1. InGaZnO4 quenched into the amorphous state at 270 K ps⁻¹, O atom (bonded to 1 In, 1 Ga and 2 Zn; 2.51 Å from the defect) at an O vacancy holding two H (charge +2; as one H on metal and a hydroxyl; the missing O was bonded to 2 In and 2 Ga; nearest metals Ga at 1.8 Å, In at 2.0 Å, Ga at 2.4 Å, In at 2.6 Å and In at 3.7 Å): HSE06 on r2SCAN geometries (remark: such values missed their lab check; a learned potential made the glass) ¹⁷O quadrupole coupling C_Q (eQV_zz/h) 4.66 MHz